Compound & Symmetry & Functional & Remark & Result \\
\hline
InGa₂Al₂Sb₅ & R3m & r2SCAN & - & hole conductivity effective mass (directional harmonic mean) 0.113 m₀ \\
Zn₄Zr₂SiGeN₈ & P1 & LDA & doubtful & hole conductivity effective mass (directional harmonic mean) 2.829 m₀ \\
SnPtS4 & P2/m & PBE & - & hole conductivity effective mass (directional harmonic mean) 0.497 m₀ \\
RbBS3 & P21/c & r2SCAN & - & hole conductivity effective mass (directional harmonic mean) 1.634 m₀ \\
CdZnSn₂O₆ & R3 & PBEsol & doubtful & hole conductivity effective mass (directional harmonic mean) 2.726 m₀ \\
KGeI3 & R3m & LDA+SOC & - & hole conductivity effective mass (directional harmonic mean) 0.248 m₀ \\
In₂AlGaZn₂O₈ & R3m & PBE & - & hole conductivity effective mass (directional harmonic mean) 1.489 m₀; modulus of rigidity (Hill average) 60.81 GPa; modulus of elasticity (Hill average) 161.8 GPa; single-crystal elastic constant C11 238.5 GPa; single-crystal elastic constant C12 123.0 GPa; single-crystal elastic constant C13 113.7 GPa \\
In₃GaSe₂TeS & P31m & PBE+D3(BJ) & - & hole conductivity effective mass (directional harmonic mean) 0.159 m₀; formation energy referenced to the P3m1 phases of In₃GaSe₂S₂ and In₃GaSe₂Te₂ -1.519 meV atom⁻¹ \\
B₆PN₅ & P31m & PBEsol & - & hole conductivity effective mass (directional harmonic mean) 0.663 m₀; modulus of rigidity (Hill average) 301.1 GPa; modulus of elasticity (Hill average) 687.2 GPa; max. Γ phonon freq. (computed cell) 1064 cm^-1; formation energy referenced to the P63mc phases of BN and BP 313.4 meV atom⁻¹; νH 0.141 \\
MgCd₃SSe₃ & R3m & RPBE & - & hole conductivity effective mass (directional harmonic mean) 0.336 m₀ \\
Cd₃HgSe₃S & Pm & r2SCAN & - & hole conductivity effective mass (directional harmonic mean) 0.181 m₀ \\
SnGeSeTe & R3m & LDA & doubtful: the gap is so narrow that the bands may be inverted & hole conductivity effective mass (directional harmonic mean) 0.134 m₀ \\